Computed values

gaseous ReHF5 | ωB97X-D3(BJ) | electric dipole magnitude: 1.38 D
fluorine substituting for oxygen in amorphous indium gallium oxide with In:Ga = 1:1, O site with d(O–Ga) = 1.84 Å and d(O–In) = 2.02, 2.21 Å in the defect-free cell, ε_F at CBM, μ = ½E(F2) and ½E(O2) | HISS (remark: a learned potential made the glass; not checked against measurements; one site in one model) | E_f (q = +1): -0.56 eV | E_f (q = -1): 0.20 eV
zinc-blende ZnS [F-43m, cubic], P atom occupying a S lattice site, charge-state-specific ground-state geometry | r2SCAN (remark: not checked against measurements) | relaxation volume ΔV_rel of the +1 charge state, Fermi energy at the valence band edge: 17.1 Å³ | relaxation volume in charge state +1 with the Fermi level at the conduction band minimum: 26.4 Å³ | minimum dE_f/dε over defect orientations for biaxial tensile strain in the (001) plane, q = +1, E_F at the VBM: -111 meV/% | maximum dE_f/dε over defect orientations for biaxial tensile strain in the (001) plane, q = +1, E_F at the VBM: 20 meV/% | strain sensitivity of the defect formation energy under [110] uniaxial tensile stress, signed minimum over orientations (q = +1, Fermi level at VBM): -57 meV/% | max ∂E_form/∂ε for [110] uniaxial stress, tension positive, maximum taken over orientations, charge state q = +1, ε_F = VBM: 47 meV/%
SiO2 on Si(111) (model 2), O atom (bonded to 2 Si at 1.62 Å with an angle of 144°; 5.5 Å into the amorphous SiO2 from the interface) in a stack | HSE06 (remark: one small model of the interface) | ground-state O partial charge from intrinsic atomic orbitals: -0.92 e
Si at the Σ5 (310)[001] symmetric tilt grain boundary in fcc Ir, substituting on the most compressed Ir site, one solute atom per 0.94 nm² | r2SCAN (remark: this method missed its lab check) | segregation energy relative to a substitutional site in bulk Ir (negative = favorable segregation): -0.15 eV
Al-doped HfO2/SiO2/Si(001), mean line of the regular O atoms inside the amorphous SiO2 on the channel's upper face in a stack | PBEsol on HSE06 geometries (remark: one small model of the interface) | standard deviation of the initial-state O 1s core-level shift across atoms: 0.19 eV
a-TiO2 (4.1 OH/nm²), reaction [C6H6N]* + MoCl5 → Cl* + [C6H6N]MoCl4 at a full inhibitor layer of aniline (bound by aniline + OH* → C6H6N* + H2O; 2.7 per nm²), 1.46 nm² supercell, gas pressure 10 Pa | transition-state theory on HSE06-D3(BJ)//r²SCAN+rVV10 (remark: not checked against measurements; from a constrained structure, not a true saddle; its electronic state is in doubt; one patch of a glass that a learned potential made; the products lie above the transition state; with estimated vibrations) | activation energy for reaction out of the adsorbed state from the Arrhenius equation at 400 °C: 0.21 eV | log10(k/s⁻¹) from the adsorbed state at 400 °C: 11.6
Si(100)-(2×1), with one F on each dimer atom, F atom (bonded to Si of the surface; one of 2 alike) of reacted F2 (split into 2 × F (on Si)), coverage 0.85 per nm² | r²SCAN+rVV10 (remark: other products may be lower) | adsorbate–surface F–Si bond length: 1.58 Å | height relative to the topmost heavy atom of the surface before adsorption: -0.1 Å
gas-phase reaction AuCl(PH3) → AuCl + PH3 | ωB97M(2)//PBE0-D3(BJ) (remark: this method missed its lab check) | bond dissociation enthalpy at 298 K: 234.9 kJ/mol
indium-doped HfO2, monoclinic P21/c polymorph, 6.25% cation-site substitution, 1.56% of O sites vacant as compensation, coherent with the (001) plane of the polar phase at -2% biaxial strain, in its own most stable orientation, one SQS supercell (Hf30In2O63) | LDA (remark: not checked against measurements) | pseudocubic short-axis length: 4.888 Å | b_pc (a_pc ≤ b_pc ≤ c_pc): 5.080 Å | pseudocubic long-axis length: 5.310 Å
bare W(100), one impact of a neutral 15 eV He atom, incident along the normal, on a line that passes 1.87 Å from W at the top and 0.60 Å from W 1.5 Å below the top, slab at 0 K, depths below the host's highest atom, negative above it | r²SCAN molecular dynamics (remark: one trajectory, not a mean) | r(projectile–nearest atom) at t = 15.4 fs: 1.21 Å | r(projectile–nearest atom) at t = 18 fs: 1.48 Å | r(projectile–nearest atom) at t = 24.5 fs: 1.40 Å | r(projectile–nearest atom) at t = 30.6 fs: 2.06 Å | r(projectile–nearest atom) at t = 38.5 fs: 2.79 Å | r(projectile–nearest atom) at t = 43.5 fs: 3.73 Å
MoO2Cl2 adsorbed on Mo(110) precovered with 5.3 Cl per nm², 1.12 nm² cell | rev-vdW-DF2 (remark: the layer rearranges into a higher form than its reference, and a lower one may exist; an adsorbed state may be short-lived; it may split as it lands) | Bader charge on the adsorbate (net): -2.15 e | work-function difference between the surface with and without the adsorbate: 0.57 eV | highest unscaled harmonic adsorbate frequency ω_max: 522 1/cm
β-Si3N4(0001) with 6.0 Si-H and 6.0 NH per nm², recoil ejection of H from the surface, 1.50 nm² slab at 0 K, outermost H launched along the outward normal, 1 bond to substrate Si | r2SCAN (remark: not checked against measurements) | unrelaxed removal energy of neutral H (all atoms fixed): 4.08 eV
initially bare a-HfO2 with 10.0 HBr adsorbed per nm², removal of one surface atom as HfBr4(g), A = 1.20 nm² per surface cell | RPBE//r²SCAN+rVV10 (remark: not checked against measurements; a rebuilt layer, which a real surface needn't reach; an upper bound; one patch of a glass that a learned potential made) | ΔE_rem (minimum over sites found, any ligands supplied by the surface): -0.12 eV
amorphous InGaZnO4, Ga atom (neighbours O at 1.86, 1.87, 1.92 and 1.93 Å; nearest metal Zn at 2.98 Å; 2.33 Å from the defect) at an O vacancy (charge +2; the missing O was bonded to 2 Ga and 1 Zn; nearest metals Ga at 2.3 Å, Zn at 2.6 Å, Ga at 3.0 Å, Ga at 3.4 Å and Zn at 3.4 Å) | HSE06 on r²SCAN geometries (remark: such values missed their lab check; a learned potential made the glass) | ⁷¹Ga NMR quadrupolar coupling parameter C_Q: 53.3 MHz | EFG tensor asymmetry: 0.29
amorphous Si2N2O with 1.7 NH2, 3.4 OH and 3.4 NH per nm², reaction Ru(tmm)(CO)3 → Ru(tmm)(CO)2* + CO (Ru(tmm)(CO)3 = tricarbonyl(trimethylenemethane)ruthenium) at a full inhibitor layer of (dimethylamino)trimethylsilane (bound by SiMe3(NMe2) + H* → SiC3H9* + C2H7N; 2.5 per nm²), less one molecule per cell,, 1.18 nm² cell, gas at 10 Pa | transition-state theory on r²SCAN+rVV10 (remark: not checked against measurements; its edge-sharing tetrahedra may be unusually reactive; one patch of a glass that a learned potential made; the slab has a lower form; with estimated vibrations) | activation energy for reaction out of the adsorbed state from the Arrhenius equation at 250 °C: 1.89 eV | log10 of the prefactor of the reaction from the adsorbed state in s⁻¹ at 250 °C: 13.7 | log10(k/s⁻¹) from the adsorbed state at 250 °C: -4.5 | log10 of the backward rate constant (s⁻¹) at 250 °C: 7.2 | Arrhenius activation energy of the gaseous product's desorption step, 250 °C: 0.26 eV | log10 of the prefactor of desorption of the gaseous product in s⁻¹ at 250 °C: 13.4
aqueous conversion of [In(C6H5O)(H2O)5]²⁺ (octahedral, singlet, ligand bound by 1 phenolic O) to [In(C6H5O)(H2O)6]²⁺ (pentagonal bipyramidal, singlet, ligand bound by 1 phenolic O), balanced by liquid water; ligand, in any protonation state: phenolate | LC-ωPBE-D3(BJ)/SMD//B3LYP-D4 with no outer waters (remark: not checked against measurements) | change in standard Gibbs free energy at 25 °C: 25.8 kJ/mol
hydrogenated amorphous carbon (a-C:H) with 36% H (modelled as C96H54), one H2O molecule, at one cell's bottleneck, in a ring of 28 C atoms, centred 1.41 Å from the nearest atom of the undisturbed glass, closest contact H to C 1.91 Å | rev-vdW-DF2 on r²SCAN+rVV10 geometries (remark: not checked against measurements; the glass is a bond-switching model; for the intact gas, which may also react with the glass) | percolation barrier for permeation through the glass, measured from the free gas: 1.06 eV | migration barrier from the lowest-energy site to the highest saddle point on the most favorable path through the glass: 1.42 eV
bixbyite indium oxide, Ti atom occupying an In lattice site, In site with C2 symmetry, charge state +1, free-carrier scattering neglected, defect concentration 1 × 10²⁰ cm⁻³ | r²SCAN + T-matrix and Boltzmann transport (remark: this method missed its lab check on dopants that give free carriers) | lattice thermal conductivity κ_L at 300 K in the mass-only approximation for defect scattering: 13.0 W/(m·K)
interstitial O in amorphous In-Ga-Zn oxide (In:Ga:Zn = 2:1:3), at a site where it rests at charge 0 as a peroxide ion, with O bonded to In at 2.09 Å, In at 2.19 Å, and O bonded to In at 2.20 Å, Zn at 2.24 Å, Fermi level at the conduction band minimum, against ½O2 | r2SCAN (remark: a learned potential made the glass; not checked against measurements, and a related check on crystals missed; one site in one model) | E_f (q = 0): 0.84 eV | E_f (q = -2): -0.78 eV
gas-phase DI channel e⁻ + TiF3(NH3) → 2e⁻ + TiF2(NH3)⁺ + F | CCSD(T)//ωB97X-D3(BJ) (remark: not checked against measurements) | thermodynamic threshold (T = 0 K): 12.69 eV
gaseous CH2CCl | ωB97M-V//ωB97X-D3(BJ) (remark: not checked against measurements) | electron affinity E(optimized neutral) − E(optimized anion): 1.76 eV
gas-phase reaction Ru(CO)5 → Ru(CO)4 + CO | ωB97M(2)//PBE0-D3(BJ) (remark: this method missed its lab check) | bond dissociation enthalpy at 298 K: 137.7 kJ/mol
Lu-doped polar orthorhombic HfO2 (Pca2₁) with Lu on 6.25% of cation sites and charge-compensating vacancies on 1.56% of O sites, fully relaxed, single Hf30Lu2O63 SQS | r²SCAN+rVV10 | mean Born effective charge on Lu atoms: 3.84 e | mean Born effective charge on Hf atoms: 5.17 e | mean Born effective charge on O atoms: -2.58 e